At the HSE06-D3(BJ)//r2SCAN+rVV10 level, the reaction Zr(tfac)2* + 2 F* → ZrF2(tfac)2(g) (tfac = trifluoroacetylacetonate) at the added Zr atom (originally bonded to 6 F) on β-ZrF$_{4}$(100) with one added ZrF$_{4}$ unit (1.54 nm² cell) (remark: not checked against measurements) shows an etch product desorption energy of 2.43 eV.
According to RPBE//r2SCAN+rVV10, the reaction Al(OiPr)3* → Al(OiPr)3(g) at the added Al atom (originally bonded to 5 F) on α-AlF$_{3}$(01$\bar{1}$2) decorated with a single added AlF$_{3}$ unit (1.92 nm² cell) (remark: not checked against measurements) has an etch product desorption energy of 1.34 eV.
According to HSE06-D3(BJ)//r2SCAN+rVV10, the reaction Hf(OH)2* + 2 F* → Hf vacancy + HfF2(OH)2(g) at a top Hf atom (originally bonded to 6 F; already out on the surface, 6.3 Å from its lattice site) on fluorinated ($\bar{1}$11) facet of m-HfO$_{2}$ carrying 18.3 F per square nanometre (in a rebuilt form of the surface, 1.31 nm² cell) (remark: not checked against measurements; the surface has many rebuilt forms, and lower ones may exist; the surface is metastable, as it has a lower form) has an etch product desorption energy of 2.96 eV.